Computed values

Compound & Space group & Case & Theory & Remark & Result \\
\hline
strontium zirconium oxide Sr2Zr7O16 & R-3 & temperature: 300, grain: 20, mass of: Sr, mass: 40.1 & Boltzmann equation in the hybrid HSE06, with Sr's mass set to 40.1 & - & ⟨κl⟩ (300 K, BTE, HSE06, one element assigned a different mass) 5.88 W m-1 K-1; largest eigenvalue of the κl tensor at 300 K (Peierls–Boltzmann equation, HSE06, mass of one species rescaled) 6.32 W m-1 K-1; phonon thermal conductivity κph in the lowest-κ direction at 300 K, from the Boltzmann equation with the HSE06 hybrid functional and a modified mass for one element 5.66 W m-1 K-1; phonon thermal conductivity anisotropy (highest/lowest direction) at 300 K from the Boltzmann equation in HSE06, with mass substitution on one element 1.12; average κL without isotope scattering at 300 K (HSE06 BTE, one element's mass modified) 5.91 W m-1 K-1; phonon ⟨Γ/ω⟩ at 300 K (HSE06, BTE, modified mass for one element) 2.27 % \\
indium selenide In4Se & I4/m & (101)-oriented surface & r2SCAN+rVV10 & perhaps lowered by a distortion & surface energy per unit area 0.42 J/m2 \\
zirconium copper germanide Zr3Cu4Ge2 & P-62m & - & DFT (r2SCAN) & - & line resistivity at 8 nm linewidth and 300 K (square cross-section, r2SCAN with any spin-orbit coupling correction) 103.2 uOhm cm; Drude relaxation time at 300 K (r2SCAN, with any spin-orbit correction) 14.2 fs; phonon contribution to the resistivity at 77 K from Ziman's formula with the r2SCAN functional and any spin-orbit coupling (SOC) correction 11.77 uOhm cm; plasma frequency (r2SCAN, with any SOC correction) 2.11 eV; phonon-limited temperature coefficient of resistivity α (300 K) 0.363 % per K; ratio of worst-direction to best-direction resistivity in r2SCAN, after any SOC correction 1.10 \\
tin molybdenum oxide SnMo2O8 & P2/c & - & hybrid DFT (HSE06) & - & V/N 12.3 Å³ per atom \\
O6Sc2Te & P212121 & - & DFT (r2SCAN) & - & net spin moment 0.00 μB/atom \\
ilmenite-type ZnTiO3 & R-3 & gap: HSE06, wavelength: 589, thickness: 500 & r2SCAN with independent particles and HSE06's gap, at long wavelengths & - & n(0) (IPA) 2.192; static birefringence Δn (IPA) 0.146 \\
zinc zirconium nitride ZnZrN2 & Pna21 & (010)-oriented surface & DFT (r2SCAN) & - & surface energy per unit area 1.63 J/m2 \\
CuInSe4Si & I-4 & - & r2SCAN+rVV10 & - & lattice thermal conductivity along the most conductive direction at 300 K (BTE, r2SCAN) 6.23 W m-1 K-1 \\
Pr5Sn3 & I4/mcm & - & DFT (r2SCAN) & - & E_f -0.81 eV atom⁻¹ \\
calcium magnesium fluoride CaMgF4 & C2/c & - & hybrid DFT (HSE06) & - & calculated minimum direct energy gap 9.43 eV \\
As2Ba2Ge & P21/c & - & hybrid DFT (HSE06) & - & calculated minimum direct energy gap 1.17 eV \\
ZnAlON & Pca21 & - & HSEsol & - & E_f -1.65 eV atom⁻¹ \\